{"formula": "Ru2TaTi", "sg": "P4/mmm", "case": "(110) facet, film thickness 4.4 Å", "xc": "DFT-PBE", "E_vac − E_F [eV]": 4.30}